Q: What does HISS give for CrAl3 in I4/mmm (remark: not the ground state)?
A: The density of states within about 0.2 eV of the Fermi level is 0.313 states/eV per atom, the spin polarisation near the Fermi level is -4.97 % and the largest spin moment on one atom is 3.574 μB.

Task: estimate the DFT-r2SCAN result for AuO8P3 in #12.
Answer: median energy of the optical transitions 12.10 eV

Task: estimate the revM06 result for Al2As5In4N in #156 (external pressure of 3 GPa).
Answer: calculated band gap 1.34 eV

Q: What does HISS give for ordered SnTe0.25S1.75 in #156 (ε_biax = +1.5% in the (0001) plane)?
A: The calculated band gap is 1.77 eV.

Task: estimate the HSE12s result for AgAu2Sn4 in #166 (remark: doubtful).
Answer: density of states within about 0.2 eV of the Fermi level 0.366 states/eV per atom

Task: estimate the B3LYP result for MgAgCl3 in R-3.
Answer: calculated smallest direct gap 4.941 eV

Task: estimate the DFT-r2SCAN result for Mg2O6PbZr in #146 (remark: doubtful).
Answer: hole mass (harmonic mean over directions) 2.046 m_e

Q: What does DFT-r2SCAN give for Ge2MoSi4Zr2 in #21?
A: The density of states within about 0.2 eV of the Fermi level is 0.257 states/eV per atom.

Task: estimate the DFT-r2SCAN result for AlGaLi2Se4 in #82.
Answer: formation energy -1.17 eV per atom

Q: What does DFT (LDA) give for N2SeTi2 in #194?
A: The density of states within about 0.2 eV of the Fermi level is 0.114 states/eV per atom.

Task: estimate the DFT (LDA) result for C3Ta2Zr in #139.
Answer: density of states within about 0.2 eV of the Fermi level 0.308 states/eV per atom

Task: estimate the SevenNet-l3i5 (machine-learned potential) result for Ga2IrMn2Ni3 in #115.
Answer: formation energy -0.32 eV per atom